First-principles data

RuTiCN [P63mc, no. 186], pressurized to 6 GPa by vdW-DF-cx -> DOS near EF (about ±0.2 eV) 0.445 states/eV per atom
LiVTaO4 [P4322] by r²SCAN -> total magnetic moment per atom 0.00 μB per atom
fcc W by GGA-PBE -> DOS near EF (about ±0.2 eV) 1.326 states/eV per atom
MgTe [F-43m] by GGA-PBEsol -> length of lattice vector a 6.440 Å, ρ 3.777 g/cc, mean nearest-neighbour (NN) spacing 2.789 Å, minimum pair distance r_min around Mg sites 2.789 Å; vs expt.: a = 6.42 Å (zincblende); MgTe (wurtzite, P63mc): density 3.86 g/cm³ (calculated (X-ray) density)